Calculated properties

formula, space group, system, method, remark, result
substitutional nitrogen impurity (N_O) in amorphous In-Ga-Zn-O of composition In:Ga:Zn = 2:3:1, -, at an O position whose bonds measured 1.85 and 2.02 Å to Ga and 2.09 Å to In before the defect was introduced, r2SCAN, "a learned potential made the glass; not checked against measurements, and a related check on crystals missed; one site in one model; includes a lasting rearrangement of the glass", transition level above valence band (+1/-1) 1.19 eV
breaking of the Si–O bond by aqueous H₃PO₄ in a Si(NH₂)(OH)₂-OSiH₃ cluster representing silicon oxynitride, -, "with 3 extra explicit water molecules and 1 M etchant, via an associative route", PBE0-D3(BJ)/SMD//B3LYP-D4, this method missed its lab check, "Gibbs energy of the reactant complex relative to the separated reactants (25 °C) -13.4 kJ/mol; Gibbs energy of the first intermediate relative to the separated reactants (adduct, 25 °C) -37.7 kJ/mol; Gibbs energy of the second intermediate relative to the separated reactants (adduct, 25 °C) 18.4 kJ/mol; Gibbs energy of the third transition state relative to the separated reactants (Si-O breaks, 25 °C) 29.9 kJ/mol; Gibbs energy of the product complex relative to the separated reactants (25 °C) 4.4 kJ/mol"
reaction Rh(C2H4)2(Cp)* → Rh(cyclo[CCHCHCHCH])(C2H4)2* + H* on Al/Rh-terminated RhAl(110), -, -, optB88-vdW//rev-vdW-DF2, the same calculation in rev-vdW-DF2 missed its lab check, activation barrier from the adsorbed reactant 0.57 eV; energy of the transition state relative to the gas-phase reactant -0.28 eV
protolytic elimination of HF from MoOF₄ + HI to form MoOF₃I in the gas phase, -, -, r2SCAN-D4//ωB97X-D3(BJ), the same calculation in ωB97M-V missed its lab check on transition metals' reaction enthalpies, reaction enthalpy at 298 K 28.3 kJ/mol
neutral Ar atom interacting with a neutral Hf atom in vacuum, -, "lowest state found, E(AB) − E(A) − E(B)", scalar-relativistic Hartree-Fock, "not checked against measurements; lacks spin-orbit coupling, which matters here", interaction energy (2.8 Å apart) 0.664 eV; interaction energy (3 Å apart) 0.470 eV; interaction energy (3.25 Å apart) 0.303 eV; interaction energy (3.5 Å apart) 0.191 eV
TiSi, "Pnma, No. 62", Si excess of 0.2 at.%, r2SCAN + transition-state theory with r2SCAN vibrations, this method missed its lab check on diffusion in compounds; leaves out a mechanism that could be faster; a lower path may exist, Arrhenius activation energy at 300 °C of the net-transport (not tracer) diffusivity of whole formula units (along b) 3.52 eV; log10 of the net-transport (not tracer) diffusivity of whole formula units in cm²/s at 100 °C (along b) -50.6; log10 of the net-transport (not tracer) diffusivity of whole formula units in cm²/s at 300 °C (along b) -34.0; log10 of the net-transport (not tracer) diffusivity of whole formula units in cm²/s at 400 °C (along b) -29.4; prefactor of the net-transport (not tracer) diffusivity of whole formula units (along b) 0.0008 cm²/s; activation volume of the net-transport (not tracer) diffusivity of whole formula units (along b) 1.20 atomic volumes
hydroxylated (1̄11) surface of monoclinic ZrO₂ with 4.5 bridging OH groups per nm², -, "surface Zr atom (bonded to 6 O, and to O of the adsorbate; 1.8 Å below the adsorbate-free surface's top heavy atom) beside reacted H2O2 (split into HO2 (on Zr) and H (on O)), surface coverage 0.75 nm⁻²", PBEsol ΔSCF on r2SCAN+rVV10 geometries, "its lab check passed, but had no case like this; its calibration, in a metal, may not carry over; other products may be lower; less sure for a transition metal in a compound", "core-level Zr 3d5/2 binding energy (from the vacuum level of the adsorbate-free surface, calibrated to one measured line) 185.77 eV"
gas-phase dissociative electron attachment e⁻ + GaMe(SH) → Ga(SH) + CH3⁻, -, -, ωB97M-V//ωB97X-D3(BJ), not checked against measurements, thermochemical threshold energy at 0 K 1.06 eV
"initially bare wurtzite ZnO(10-10), after replacing 6.0 O per nm² by 2 F each", -, 1.34 nm² cell, r2SCAN+rVV10, from a provisional projection, mean ICOHP of the intact back bonds to O before the modification (surface Zn bonded to 1 F of the added atoms) -2.23 eV; mean ICOHP of the intact back bonds to O after the modification (surface Zn bonded to 1 F of the added atoms) -2.06 eV
OH-terminated amorphous Al₂O₃ (7.2 OH nm⁻²), -, "inhibitor layer of chlorotrimethylsilane (bound by SiMe3Cl + H* → SiC3H9* + HCl), in-plane cell area 1.11 nm², areal density of 0.9 molecules/nm²", r2SCAN+rVV10, one patch of a glass that a learned potential made; the slab has a lower form, mean length of the Si-O bonds to the surface 1.62 Å; mean Bader charge of a molecule's largest adsorbed fragment 0.83 e; change in the cell's dipole moment from the uninhibited surface (positive if its positive end points outward) -0.02 e Å
the aqueous cleavage of the Si-F bond of Si(SiH3)3-F (a cluster model of silicon after a halogen's etch) by acid hydrolysis with H3O⁺, -, "no further explicit waters, etchant at 1 mol/L, direct path with no adduct", DLPNO-CCSD(T)/CBS//B3LYP-D4 plus ωB97M-V/SMD solvation, "this method missed its lab check; the change with temperature is unreliable; with so few waters the separated reactants lie too high, so the etchant seems too reactive", "log10 of the Eyring rate per bond in s⁻¹ (80 °C, 1 mol/L of etchant) -16.8; log10 of the Eyring rate per bond in s⁻¹ (160 °C, 1 mol/L of etchant) -12.4"
molybdenum (321) surface with adsorbed C₆H₆, -, A = 1.11 nm², optB88-vdW//rev-vdW-DF2, not checked against measurements, mean adsorption energy per adsorbate (negative if bound) (0.9 per nm²) -2.26 eV; mean adsorption energy per adsorbate (negative if bound) (1.8 per nm²) -2.25 eV; mean adsorption energy per adsorbate (negative if bound) (2.7 per nm²) -1.82 eV; mean adsorption energy per adsorbate (negative if bound) (3.6 per nm²) -1.27 eV
subsurface H interstitial at the Si-terminated (112) surface of tetragonal WSi₂, -, "1.2 × 10¹⁴ H atoms/cm², most stable position down to a depth of 2.15 Å", rev-vdW-DF2, -, largest displacement of a host atom 0.53 Å; strain energy of the host lattice 0.47 eV
B3 AlAs, -, "defect pair of the arsenic vacancy and hydrogen at an interstitial site, charge -2, Cs symmetry, atom: the defect's H, with 2 Al as neighbours", r2SCAN, -, bond angle Al-H-Al 179 degrees
gaseous POF2, -, name: difluorooxophosphorus, binary-encounter-Bethe (BEB) theory on Hartree-Fock orbitals with an ωB97M-V threshold, not checked against measurements, peak total electron-impact ionization cross section 5.41 Å²; electron energy at the peak of the ionization cross section 109 eV
amorphous InGaZnO4, -, "In atom (with a share of the trapped electrons; neighbours O at 2.03, 2.13, 2.44 and 2.56 Å; nearest metal In at 2.98 Å; 3.06 Å from the defect) at interstitial H (charge -1; as a hydroxyl; nearest metals Zn at 2.4 Å, Zn at 2.4 Å, Zn at 2.4 Å, Zn at 2.9 Å and Zn at 3.0 Å)", r2SCAN, "a learned potential made the glass; metals trap two of the electrons, and in HSE06 such forms are almost never as stable as charge +1; includes a lasting rearrangement of the glass", gain of s electrons in the atom's sphere (relative to the same atom without the defect) 0.21